DFT results

Calculations on an F atom (in F3Si; bonded to Si, and to Hf of the surface) of reacted SiF4 (split into F3Si (on Hf and O) and F (on Hf)) on bare monoclinic HfO2(001) (coverage 0.95 per nm²) with r²SCAN on r²SCAN+rVV10 geometries (remark: the surface is metastable, as it has a lower form; other products may be lower) yield a Bader charge of F (ground state) of -0.84 e, a Bader charge of F (with the core hole, counting its charge) of -0.04 e and an adsorbate's gain of Bader electrons with the core hole (which overstates the charge transfer) of 0.16.